When a complex of an O vacancy and 2 substitutional La (replacing 2 neighboring Hf) close to the amorphous HfO$_{2}$/amorphous SiO$_{2}$ interface (at a depth of 5.5 Å in amorphous HfO$_{2}$ from interface 1) is calculated with DFT-HSE06 (remark: one site in one model; this method missed its lab check), the A$_{iso}$(177Hf) of the atom with the highest spin population, q = -1 is 63.1 MHz.